DFT results

clean WC(0001) (W-terminated), reaction [C6H5N]H* + Hf(NMe2)4 → [C6H5N]Hf(NMe2)3* + HNMe2 (Hf(NMe2)4 = tetrakis(dimethylamido)hafnium) at a full inhibitor layer of aniline (bound by aniline → C6H6N* + ½ H2; 3.4 per nm²), 0.88 nm² supercell | rev-vdW-DF2//r²SCAN+rVV10 (remark: not checked against measurements; the layer has a lower form) | transition-state energy (relative to the separated reactants) -0.47 eV | reaction energy (from the separated reactants to the adsorbed products) -1.39 eV | reaction energy (from the separated reactants to the separated products) -0.61 eV
clean CoSi2(111) surface with Si-Co-Si trilayer termination, reaction RuO4 → RuO3* + O* (with further changes of bonds), 1.10 nm² supercell | r²SCAN+rVV10 (remark: this method missed its lab check on barriers; a higher saddle may lie on the way; a structure isn't fully relaxed; other bonds change too) | transition-state energy (relative to the separated reactants) -6.91 eV | largest barrier from a minimum on the path itself 0.38 eV
clean distorted cubic-phase TaN(100), reaction Hf(NMe2)4 → C8H23HfN4* + H* (by C-H scission, on the surface's metal atoms; Hf(NMe2)4 = tetrakis(dimethylamido)hafnium) at a full inhibitor layer of (dimethylamino)trimethylsilane (bound by SiMe3(NMe2) → SiC5H14N* + ½ H2; 1.9 per nm²), less one molecule per cell,, 1.54 nm² supercell | r²SCAN+rVV10 (remark: not checked against measurements; the ideal slab's distortion is peculiar to this cell) | transition-state energy (relative to the separated reactants) -0.49 eV | activation barrier (from the adsorbed state) 1.22 eV | shift of the transition-state energy by the inhibitor (inhibited less uninhibited surface, each at its best site) 2.93 eV
amorphous SiO2 with 4.1×10¹⁴ OH/cm², reaction [C2H3O2]* + Mo(MeCp)(CO)2(NO) → [C2H3O2]Mo(MeCp)(CO)(NO)* + CO (Mo(MeCp)(CO)2(NO) = dicarbonyl(methylcyclopentadienyl)(nitrosyl)molybdenum) at a full inhibitor layer of acetic acid (bound by AcOH + OH* → C2H3O2* + H2O; 3.4 per nm²), 1.45 nm² supercell | r²SCAN+rVV10 (remark: not checked against measurements; from a constrained structure, not a true saddle; one patch of a glass that a learned potential made; the slab has a lower form) | transition-state energy (relative to the separated reactants) 0.83 eV | activation barrier (from the adsorbed state) 1.56 eV
clean ruthenium (0001) surface, reaction Hf(NMe2)4 → C8H23HfN4* + H* (by C-H scission; Hf(NMe2)4 = tetrakis(dimethylamido)hafnium) at a full inhibitor layer of p-toluidine (bound by toluidine → C7H8N* + ½ H2; 1.9 per nm²), 1.57 nm² supercell | rev-vdW-DF2//r²SCAN+rVV10 (remark: not checked against measurements; an unconfirmed saddle) | transition-state energy (relative to the separated reactants) 0.81 eV | activation barrier (from the adsorbed state) 1.52 eV | shift of the transition-state energy by the inhibitor (inhibited less uninhibited surface, each at its best site) 3.64 eV
bare W(110), reaction SiH(NMe2)3 → Si(NMe2)3* + H* (SiH(NMe2)3 = tris(dimethylamino)silane) at a full inhibitor layer of butanethiol (bound by BuSH → C4H9S* + ½ H2; 6.1 per nm²), less one molecule per cell,, 1.48 nm² cell | rev-vdW-DF2//r²SCAN+rVV10 (remark: not checked against measurements; from a constrained structure, not a true saddle; the inhibitors move aside, over an unknown barrier; the reference layer relaxed to a lower form) | transition-state energy (relative to the separated reactants) 3.73 eV | activation barrier (from the adsorbed state) 4.23 eV
amorphous HfO2 with 6.7 OH per nm², reaction Hf(NMe2)4 → HfC8H24N4(H)* (in which the surface's O-H bond parts, with what it took from the surface in brackets; Hf(NMe2)4 = tetrakis(dimethylamido)hafnium) at a full inhibitor layer of 1,2-ethanedithiol (bound by ethanedithiol + OH* → C2H5S2* + H2O; 3.3 per nm²), 1.19 nm² cell | r²SCAN+rVV10 (remark: not checked against measurements; one patch of a glass that a learned potential made) | transition-state energy (relative to the separated reactants) -0.46 eV | activation barrier (from the adsorbed state) 0.39 eV
clean copper (111) surface, reaction Ir(MeCp)(chd) → C12H14Ir* + H* (by C-H scission; Ir(MeCp)(chd) = (1,3-cyclohexadiene)(methylcyclopentadienyl)iridium) at a full inhibitor layer of aniline (bound by aniline → C6H6N* + ½ H2; 5.4 per nm²), less one molecule per cell,, 1.48 nm² supercell | rev-vdW-DF2//r²SCAN+rVV10 (remark: not checked against measurements) | transition-state energy (relative to the separated reactants) 2.44 eV | activation barrier (from the adsorbed state) 2.99 eV | shift of the transition-state energy by the inhibitor (inhibited less uninhibited surface, each at its best site) 1.95 eV | reaction energy (from the separated reactants to the adsorbed products) 2.00 eV
amorphous InGaZnO4 with 6.9×10¹⁴ OH/cm², reaction [C6H5N]H* + Ru(EtCp)2 → [C6H5N]Ru(EtCp)* + EtCpH (Ru(EtCp)2 = bis(ethylcyclopentadienyl)ruthenium) at a full inhibitor layer of aniline (bound by aniline + OH* → C6H6N* + H2O; 4.3 per nm²), less one molecule per cell,, 1.16 nm² supercell | optB88-vdW//r²SCAN+rVV10 (remark: not checked against measurements; a higher saddle may lie on the way; one patch of a glass that a learned potential made; the slab has a lower form) | transition-state energy (relative to the separated reactants) 2.91 eV
non-crystalline Si3N4 with 4.3 surface NH2 and 4.3 surface NH per square nanometer, reaction N-H* + HfCp(NMe2)3 → N-Hf(C5H5)(NMe2)2* + HNMe2 (HfCp(NMe2)3 = (cyclopentadienyl)tris(dimethylamido)hafnium), 1.16 nm² supercell | rev-vdW-DF2//r²SCAN+rVV10 (remark: r2SCAN+rVV10 missed its lab check on barriers; its edge-sharing tetrahedra may be unusually reactive; one patch of a glass that a learned potential made; the slab has a lower form) | transition-state energy (relative to the separated reactants) -0.30 eV
Cu2O(100) with 5.6 bridging OH per nm² (a model of copper's native oxide), carrying the product of O-H* + Mo(MeCp)(CO)2(NO) → O-Mo(CO)2(NO)* + MeCpH, reaction Mo(CO)2(NO)* + H2 → Mo(CO)(NO)(H2)* + CO, 1.43 nm² supercell | r²SCAN+rVV10 (remark: not checked against measurements; a higher saddle may lie on the way; the reference surface relaxed to a lower form; the surface rearranged as it relaxed) | transition-state energy (relative to the separated reactants) 1.29 eV
H-terminated Ge(100)-(2×1), one H per surface dimer atom, reaction Ge-H* + MoOCl4 → Ge-Cl* + MoHOCl3, 1.28 nm² supercell | optB88-vdW//r²SCAN+rVV10 (remark: r2SCAN+rVV10 missed its lab check on barriers) | transition-state energy (relative to the separated reactants) -0.32 eV
clean (100) surface of TiN, reaction MoO2Cl2 → MoO2Cl* + Cl* at a full inhibitor layer of butanoic acid (bound by nPrCOOH → C4H7O2* + ½ H2; 5.6 per nm²), 1.78 nm² supercell | rev-vdW-DF2//r²SCAN+rVV10 (remark: not checked against measurements; from a constrained structure, not a true saddle; its electronic state is in doubt) | transition-state energy (relative to the separated reactants) 2.77 eV | shift of the transition-state energy by the inhibitor (inhibited less uninhibited surface, each at its best site) 6.02 eV
amorphous MoO3 with 4.1 OH per nm² (a model of molybdenum's native oxide), reaction O-H* + MoO2Cl2 → O-MoO2Cl* + HCl at a full inhibitor layer of pyridine (bound by pyridine → C5H4N* + H*; 2.0 per nm²), less one molecule per cell,, 1.46 nm² cell | rev-vdW-DF2//r²SCAN+rVV10 (remark: not checked against measurements; a lower path may exist; from a constrained structure, not a true saddle; one patch of a glass that a learned potential made; the constraint may raise the top) | transition-state energy (relative to the separated reactants) 0.09 eV | shift of the transition-state energy by the inhibitor (inhibited less uninhibited surface, each at its best site) -0.08 eV
(OH + H)/Si(100)-(2×1) (1 OH and 1 H per dimer, all OH on the same side of the row), reaction Si-H* + RuCp2 → Si-Ru(C5H5)* + CpH (with further changes of bonds; RuCp2 = bis(cyclopentadienyl)ruthenium), 1.18 nm² supercell | HSE06-D3(BJ)//r²SCAN+rVV10 with a ωB97M-V cluster correction (remark: r2SCAN+rVV10 missed its lab check on barriers) | transition-state energy (relative to the separated reactants) 1.99 eV
(2×1) oxygen-covered Mo(110) surface (½ ML in threefold sites), reaction HfCl4 → HfCl3* + Cl* at a full inhibitor layer of (dimethylamino)trimethylsilane (bound by SiMe3(NMe2) → SiC3H9* + C2H6N*; 1.1 per nm²), less one molecule per cell,, 1.82 nm² supercell | optB88-vdW//r²SCAN+rVV10 (remark: not checked against measurements; from a constrained structure, not a true saddle) | transition-state energy (relative to the separated reactants) -2.43 eV
amorphous Al2O3 with 7.2 × 10¹⁴ F atoms/cm², reaction [C6H7N]* + MoCl5 → [C6H7N]·MoCl5 at a full inhibitor layer of aniline (bound by aniline → aniline*; 0.9 per nm²), 1.11 nm² supercell | HSE06-D3(BJ)//r²SCAN+rVV10 (remark: not checked against measurements; one patch of a glass that a learned potential made; the slab has a lower form) | transition-state energy (relative to the separated reactants) 0.12 eV | activation barrier (from the adsorbed state) 1.25 eV | reaction energy (from the separated reactants to the adsorbed products) -0.63 eV | reaction energy (from the separated reactants to the separated products) 1.09 eV
model of the native oxide film on cobalt, wurtzite CoO(0001) with bridging OH at a surface density of 5.7 nm⁻², reaction Ru(tmm)(CO)3 → C7H5O3Ru* + H* (by C-H scission, and then H2O leaves to the gas; Ru(tmm)(CO)3 = tricarbonyl(trimethylenemethane)ruthenium) at a full inhibitor layer of 3-hexyne (bound by hexyne + H* → C6H11*; 2.8 per nm²), 1.40 nm² supercell | r²SCAN+rVV10 (remark: not checked against measurements; an unconfirmed saddle) | transition-state energy (relative to the separated reactants) 2.26 eV | activation barrier (from the adsorbed state) 2.66 eV | shift of the transition-state energy by the inhibitor (inhibited less uninhibited surface, each at its best site) 2.03 eV
amorphous Ta2O5 with 4.7×10¹⁴ OH/cm², reaction O-[C5H13O2Si]* + MoCl5 → O-MoCl4* + [C5H13O2Si]Cl at a full inhibitor layer of trimethoxy(propyl)silane (bound by Si(nPr)(OMe)3 + H* → SiC5H13O2* + CH4O; 1.6 per nm²), less one molecule per cell,, 1.27 nm² supercell | HSE06-D3(BJ)//r²SCAN+rVV10 (remark: not checked against measurements; a higher saddle may lie on the way; from a constrained structure, not a true saddle; one patch of a glass that a learned potential made; the slab has a lower form) | transition-state energy (relative to the separated reactants) 1.58 eV | activation barrier (from the adsorbed state) 3.12 eV
clean platinum (111) surface, reaction Ru(tmm)(CO)3 → Ru(tmm)(CO)2* + CO* (Ru(tmm)(CO)3 = tricarbonyl(trimethylenemethane)ruthenium) at a full inhibitor layer of pyridine (bound by pyridine → C5H4N* + ½ H2; 4.2 per nm²), 1.67 nm² supercell | r²SCAN+rVV10 (remark: not checked against measurements; an unconfirmed saddle) | transition-state energy (relative to the separated reactants) 1.39 eV | activation barrier (from the adsorbed state) 1.90 eV | shift of the transition-state energy by the inhibitor (inhibited less uninhibited surface, each at its best site) 5.09 eV
amorphous WO3 with 4.1 OH per nm² (a model of tungsten's native oxide), reaction O-[C5H13O2Si]* + HfCl4 → O-HfCl3* + [C5H13O2Si]Cl at a full inhibitor layer of trimethoxy(propyl)silane (bound by Si(nPr)(OMe)3 + H* → SiC5H13O2* + CH4O; 2.0 per nm²), less one molecule per cell,, 1.46 nm² cell | ωB97M-V//r²SCAN+rVV10 (remark: not checked against measurements; a higher saddle may lie on the way; an unconfirmed saddle; one patch of a glass that a learned potential made) | transition-state energy (relative to the separated reactants) 0.80 eV | activation barrier (from the adsorbed state) 2.53 eV
bare Rh(111), reaction MoO2Cl2 → MoO2Cl* + Cl* at a full inhibitor layer of aniline (bound by aniline → C6H6N* + ½ H2; 3.0 per nm²), 0.99 nm² cell | optB88-vdW//r²SCAN+rVV10 (remark: not checked against measurements; its electronic state is in doubt; r2SCAN+rVV10's magnetism here may be an artefact) | transition-state energy (relative to the separated reactants) -0.28 eV | activation barrier (from the adsorbed state) 0.79 eV | reaction energy (from the separated reactants to the adsorbed products) -0.99 eV
hydroxylated m-ZrO2(-111) with 4.5 bridging OH/nm², reaction [C4H10O3P]H* + Hf(NMe2)4 → [C4H10O3P]Hf(NMe2)3* + HNMe2 (Hf(NMe2)4 = tetrakis(dimethylamido)hafnium) at a full inhibitor layer of butylphosphonic acid (bound by BuPO3H2 + OH* → PC4H10O3* + H2O; 4.5 per nm²), less one molecule per cell,, 1.33 nm² supercell | HSE06-D3(BJ)//r²SCAN+rVV10 (remark: not checked against measurements; the reference layer relaxed to a lower form; the top may be a constrained point on the way into the layer) | transition-state energy (relative to the separated reactants) -0.65 eV | activation barrier (from the adsorbed state) 0.25 eV